Simulation summary

TaN (P-6m2), (11-20) surface, WC-type structure, 16.1 Å slab, relaxed in the 1×1 cell, cut between atomic planes 1.47 Å apart, with Ta and N outermost on both sides
functional: DFT (r2SCAN)
remark: r2SCAN probably overstates the clean faces' magnetism
electron work function: 4.26 eV
measured: TaN (phase not stated): work function = 4.3 eV (film, approximate, gate metal)

metathesis reaction HfF4 + SiH2Cl2 → HfHF3 + SiHCl2F in the gas phase
functional: CCSD(T)//ωB97X-D3(BJ)
remark: not checked against measurements; its basis overbinds saddles with such heavy atoms, so the barrier is probably too low
singlet TS enthalpy at 298 K with respect to the isolated reactants (step 2 of 2): 61.4 kJ mol⁻¹

oxidation of the Si–C bond in SiF3-CH3 (a cluster model of a low-k organosilicate dielectric) by aqueous H2SO5, stepwise oxidation by 1 molar preassociated etchant with 3 added explicit waters
functional: PBE0-D3(BJ)/SMD//B3LYP-D4
remark: this method missed its lab check; B3LYP-D4 and ωB97M-V disagree, so the saddle may be misplaced
Gibbs free energy of activation ΔG‡ at 25 °C for the greatest climb from the reactants or any previously reached minimum: 135.2 kJ mol⁻¹
decadic logarithm of the Eyring–Polanyi rate per bond in s⁻¹ at 25 °C with the pre-formed etchant complex at 1 mol dm⁻³: -10.9

Mn + Rb system (two neutral atoms in free space), lowest state found, E(AB) − E(A) − E(B)
functional: scalar-relativistic PBE0
remark: not checked against measurements
E_int at R = 0.25 Å: 9581.7 eV
E_int at R = 0.3 Å: 6331.7 eV
E_int at R = 0.35 Å: 4265.7 eV
E_int at R = 0.4 Å: 2919.5 eV
E_int at R = 0.45 Å: 2077.3 eV
E_int at R = 0.5 Å: 1527.7 eV

low-density amorphous InGaZnO4 (5.53 g/cm³), In atom (bonded to 5 O; 3.92 Å from the defect) at an O vacancy holding one H (charge +1; as H on metal; the missing O was bonded to 3 In and 1 Zn; nearest metals In at 1.8 Å, In at 2.5 Å, In at 2.8 Å, In at 2.9 Å and Zn at 3.0 Å)
functional: DFT (r2SCAN)
remark: such values missed their lab check, which had only other elements; a learned potential made the glass
quadrupole coupling constant C_Q of ¹¹⁵In: 181 MHz
quadrupole asymmetry parameter η: 0.47

Au (#225), Ga replacing Au at the peak of the γ-surface path for a 1/6[11-2] displacement on (111)
functional: PBEsol on r2SCAN geometries
remark: not checked against measurements
segregation energy at the site closest to the fault plane (negative = bound): -0.060 eV

HNMe2 adsorbed on bare α-MoO3(010), non-dissociative adsorption, θ = 0.77 nm⁻²
functional: r2SCAN+rVV10
remark: the gap nearly closes, so it's sensitive to the cell and method
adsorbate charge state from Bader charge analysis (net charge, electron gain negative): 0.35 e
E_vac(after adsorption) − E_vac(before adsorption): -0.83 eV
absolute net spin population of the adsorbate from Hirshfeld analysis: 0.33 μ_B

CoSi2(111) (bare, Si-Co-Si termination), F atom (in F4Mo; bonded to Mo, and to Si of the surface) of reacted MoF6 (split into F4Mo (on Co and Si) and 2 × F (on Si)), coverage 0.91 × 10¹⁴ cm⁻²
functional: RPBE ΔSCF on r2SCAN+rVV10 geometries
remark: its lab check passed, but had no case like this; other products may be lower
F 1s core-level binding energy (CLBE, Fermi-level reference, aligned to one measured peak): 685.51 eV

gaseous CrS2, name: chromium disulfide
functional: ωB97M-V//ωB97X-D3(BJ)
remark: not checked against measurements; the double hybrid and the other functionals disagree; spin-contaminated
E(neutral) − E(anion) with both at the neutral equilibrium geometry: 3.12 eV
AEA: 3.38 eV

α-quartz O2Si (#154), phosphorus dopant on a silicon site neighboring a fluorine dopant on an oxygen site, charge +1, spin 1/2, about C1 symmetry, nucleus: O with 1 P at 1.54 Å and 1 Si at 1.69 Å, 1.54 Å from the atom with the most spin
functional: DD-PBE0 on HSE06 geometries
remark: this charge is never the stable one
¹⁷O Fermi contact term: -45.6 MHz
¹⁷O dipolar hyperfine coupling T (A∥ = a_iso + 2T): -20.0 MHz
¹⁷O nuclear quadrupole coupling e²Qq/h: -6.95 MHz
net unpaired spin inside the atomic Voronoi polyhedron: 0.105 electrons

α-Al2O3, interstitial hydrogen, charge +1, atom: Al with 6 O at 1.77 to 2.18 Å, 2.0 Å from the defect
functional: r2SCAN ΔSCF
remark: such values missed their lab check, which had only other elements
Al 2p XPS chemical shift relative to the defect-free host: 0.71 eV
initial-state component of the aluminum 2p XPS chemical shift, referenced to the defect-free host: 0.71 eV
final-state contribution to the Al 2p core-level shift relative to the perfect crystal: 0.00 eV

pristine molybdenum (110) substrate, surface Mo atom (bonded to 10 Mo, and to 3 C of the adsorbate; 0.1 Å above the adsorbate-free surface's top heavy atom) beside reacted PhSH (split into C6H5S (on Mo) and H (on Mo)), coverage 0.89 × 10¹⁴ cm⁻²
functional: r2SCAN ΔSCF on r2SCAN+rVV10 geometries
remark: its lab check passed, but had no case like this; other products may be lower
Mo 3d5/2 core-level binding energy (CLBE, Fermi-level reference, aligned to one measured peak): 227.81 eV
XPS chemical shift of Mo 3d5/2 from the substrate component: -0.09 eV
initial-state contribution to the Mo 3d5/2 core-level shift relative to the substrate peak: 0.01 eV
final-state contribution to the Mo 3d5/2 core-level shift relative to the substrate peak: -0.10 eV

SiH2Cl2(ads) → SiH2Cl(ads) + Cl(ads) on TiSi2(111) (C54 phase, Si termination, Br precoverage 8.8 nm⁻²), 1.36 nm² surface supercell
functional: harmonic transition-state theory on r2SCAN+rVV10//rev-vdW-DF2
remark: the same calculation in rev-vdW-DF2 missed its lab check on clean surfaces' barriers; the layer has a lower arrangement that the search missed; the surface itself rearranges; counts from the reactant's rearranged layer; the top may be too high, as its layer is in a higher form than the reactant's; the search may have missed a lower arrangement of the layer; may include a further rebuilding of the surface; the layer is metastable; only an estimate, as no saddle converged
log₁₀ of the reaction probability per gas-surface collision at 300 °C, without blocking by the layer: -30.4

gas-phase metathesis of ScBr3 with SiH3N(CH3)2 to form Sc(N(CH3)2)Br2 and SiH3Br
functional: ωB97X-D3(BJ)
reaction entropy change ΔS at 298 K and a pressure of 1 bar: -5.0 J/(mol K)
ΔZPVE from reactants to products: -1.8 kJ mol⁻¹

amorphous Al2O3 on an amorphous InGaZn4O7 substrate, O atom (bonded to 2 Al at 1.84 to 1.94 Å and 2 Zn at 2.04 to 2.09 Å; 3.1 Å from the defect's centre; 0.1 Å into the amorphous Al2O3 from the interface) at C on O's site with added H (charge 0; spin moment 1 μB; 1.4 Å into the amorphous InGaZn4O7 from the interface) in a stack
functional: hybrid DFT (HSE06)
remark: one small model of the interface; includes a wider rearrangement of the stack; a lower structure may be missing
ground-state intrinsic atomic orbital charge q_IAO of O: -1.09 e

bixbyite In2O3 (Ia-3), Mg on In's site, in its lowest form at each charge
functional: hybrid DFT (HSE06)
remark: not checked against measurements
relaxation volume (charge state -1, electron reservoir at the VBM): -3.7 Å3
V_rel (q = -1, EF = CBM): -9.7 Å3
slope of defect formation energy vs. (001) biaxial tensile strain, charge state -1, Fermi level at VBM: 41 meV/%
lowest slope of formation energy vs. tensile strain among defect orientations, uniaxial stress along [110], charge -1, Fermi level at the valence band maximum: 11 meV/%
maximum strain derivative of the defect formation energy over orientations, uniaxial tension along [110], charge state -1, Fermi level at the VBM: 16 meV/%

H-covered 4H-SiC(11-20), reaction SiHCl(g) + H* → SiH2Cl* (insertion in a surface bond) at a surface Si atom, surface cell area 1.07 nm²
functional: r2SCAN+rVV10
remark: not checked against measurements
adsorption energy before reaction (negative if bound): -0.82 eV
E_rxn (product vs. separated reactants): -2.17 eV

CCCC* on Rh(111)
functional: RPBE//rev-vdW-DF2
remark: the same calculation in rev-vdW-DF2 missed its lab check
formation energy referenced to gas-phase CH4 and H2: 8.18 eV

gallium zinc oxide (amorphous, 5 Ga per 1 Zn), O atom (neighbours Ga at 1.78 Å (which has 4 O), Ga at 1.79 Å (5 O); 2.93 Å from the defect) at an O vacancy (charge 0; the missing O was bonded to 3 Ga; nearest metals Ga at 1.4 Å, Ga at 1.5 Å, Ga at 2.1 Å, Ga at 3.2 Å and Ga at 3.3 Å)
functional: LAK on r2SCAN geometries
remark: such values missed their lab check; a learned potential made the glass
¹⁷O QCC (C_Q): 5.28 MHz
quadrupole asymmetry parameter η: 0.81

Si-substituted InGaZnO4 (R3m, 25% of the Ga sublattice, 3.1×10²¹ cm⁻³), crystalline, separate Ga and Zn layers, periodic dopants (q = 0), undoped r2SCAN cell, w/o SOC
functional: TASK on r2SCAN geometries
remark: not checked against measurements
electron–dopant scattering potential (rms matrix element × cell volume) for states 1.12 Å⁻¹ apart and 2.69 eV from the band edge: 50 eV Å³

HfO2 (#29), interstitial hydrogen, charge 0, spin 1/2, about C1 symmetry, nucleus: Hf with 7 O at 2.04 to 2.32 Å and 1 H at 2.30 Å, 2.3 Å from the atom with the most spin
functional: hybrid DFT (HSE06)
remark: hardly checked against measurements for such a metal; this charge is never the stable one; the electron may be partly the host's own; the orbital term is left out, and may be large; the isotropic part lacks core polarization
Hf-177 isotropic HFCC: -9.25 MHz
b(¹⁷⁷Hf) in A∥ = a + 2b: 2.47 MHz

an isolated pair of neutral V and Ge atoms, lowest electronic state found, classical scattering by the repulsive part of the potential, by centre-of-mass energy
functional: scalar-relativistic r2SCAN
remark: not checked against measurements
momentum transfer cross-section σmt at a collision energy of 100 eV: 3.66 Å²
momentum transfer cross-section σmt at a collision energy of 300 eV: 2.23 Å²
momentum transfer cross-section σmt at a collision energy of 1000 eV: 1.12 Å²
momentum transfer cross-section σmt at a collision energy of 3000 eV: 0.574 Å²

La_Hf substitutional defect in the Ti3AlC(001)/m-HfO2(001)/Ti3AlC(001) heterostructure, distance to the outermost electrode plane 8.3 Å, interface 2, in HfO2 (monoclinic), coordination 7 O, sheet density 7.5×10¹³ cm⁻²
functional: DFT (r2SCAN)
remark: one site in one model
charge state adopted at the electrode's Fermi energy: -1 e
Bader charge transfer from defect to electrode, in electrons gained by the electrode: -0.20
charge state of the La atom by Bader charge partitioning: 2.14 e
shortest bond length of the La atom, to O: 2.24 Å

Mg + Br system (two neutral atoms in free space), lowest state found, E(AB) − E(A) − E(B)
functional: scalar-relativistic PBE0
remark: not checked against measurements; the basis may hold a barely bound electron too tightly
E_int at R = 0.6 Å: 506.6 eV

Hf0.5Zr0.5O2:(Y,Ta) in the polar Pca2₁ phase, on 6.25% and 6.25% of cation sites respectively, no applied stress, Hf14Zr14Y2Ta2O64 quasirandom supercell (one configuration), homogeneous reversal via polar-spacer layer interchange
functional: DFT (r2SCAN)
remark: the same calculation in r2SCAN+rVV10 missed its lab check; another path to the same state is lower; real films switch at far lower fields
forward intrinsic coercive field (maximum-slope estimate from the switching path): 11.2 MV/cm
intrinsic coercive field for backward switching, from the steepest slope of the energy path: 11.7 MV/cm

amorphous Ta2O5 with 4.7 OH/nm², reaction C5H7O2* + H* → Hacac at a full inhibitor layer of acetylacetone (enol) (bound by Hacac + OH* → C5H7O2* + H2O; 3.1 per nm²), 1.27 nm² surface unit cell
functional: transition-state theory on rev-vdW-DF2//r2SCAN+rVV10
remark: r2SCAN+rVV10 missed its lab check on layers' densities and losses; a higher saddle may lie on the way; one patch of a glass that a learned potential made; other bonds change too; the loss may only thin the layer; the slab has a lower form
log10 of the net rate per site in s⁻¹ at 150 °C, for this reaction in the absence of competing ones: 0.4
log10 of the net rate per site in s⁻¹ at 250 °C, for this reaction in the absence of competing ones: 3.0
log10 of the net rate per site in s⁻¹ at 350 °C, for this reaction in the absence of competing ones: 4.7
log10 of the net rate per site in s⁻¹ at 450 °C, for this reaction in the absence of competing ones: 6.0

L12 Al3Sc(111) / 4 atomic planes of bcc W(110) / L12 Al3Sc(111) junction, bottom to top, 3:12:3 surface-cell matching, strain up to 2.6%, close-packed rows parallel, leads aligned
functional: LAK + Landauer transport
remark: the same calculation in r2SCAN missed its lab check on sharp joins of pure metals; an idealized interface
Sharvin-corrected specific resistance: 4.79 fΩ m²
mean electron reflection probability: 72.5 %
specific Landauer conductance (per unit area): 0.1514 ×10¹⁵ S/m²

MoS2 nanosheet one layer thick, carrying 8.6 H adatoms per square nanometre, surface unit cell of 1.40 nm²
functional: r2SCAN+rVV10
remark: a rebuilt layer, which a real surface needn't reach
mean net atomic charge (Bader) of added H with 1 S neighbours: 0.07 e
d(H-S), mean for added H bonded to 1 S: 1.391 Å

gas-phase reaction RuF5 + H2 → RuHF4 + HF
functional: CCSD(T)//PBE0-D3(BJ)
remark: not checked against measurements; oxidative addition wasn't searched
ΔH^‡ at 298 K for one step, referenced to isolated reactants: 44.2 kJ mol⁻¹

CH2CHCH* → C2H2* + CH2* on Cu(111)
functional: harmonic transition-state theory on RPBE//rev-vdW-DF2
log10 of the forward rate constant in s⁻¹ at 200 °C: -3.0
log10 of the forward rate constant in s⁻¹ at 300 °C: -0.2
log10 of the forward rate constant in s⁻¹ at 400 °C: 1.8
300 °C reverse rate constant per site at unit coverages, log10(k/s⁻¹): 7.8

Nb (Im-3m), free-standing 0.79 nm diameter [100] nanowire, 9 atoms per repeat
functional: DFT (r2SCAN)
remark: magnetic here, unlike the bulk, perhaps spuriously; functionals differ widely on its moments; another spin state competes
max. site magnetic moment: 0.48 μ_B
lowest site magnetic moment (largest moment taken as positive): 0.03 μ_B
summed site magnetic moments Σm_i per 9-atom cell: 2.47 μ_B

In-Ga-Zn oxide (amorphous, 1:3:2 metal atomic ratio), O atom (bonded to 2 In, 1 Ga and 1 Zn; 3.84 Å from the defect) at an O vacancy holding one H (charge -1; as H on metal; the missing O was bonded to 3 Ga; nearest metals Ga at 1.6 Å, Ga at 1.8 Å, Ga at 2.1 Å, Ga at 3.4 Å and Ga at 3.6 Å)
functional: DFT (r2SCAN)
remark: such values missed their lab check; a learned potential made the glass; metals trap two of the electrons, and in HSE06 such forms are almost never as stable as charge +1
¹⁷O QCC (C_Q): -2.50 MHz
quadrupole asymmetry parameter η: 0.38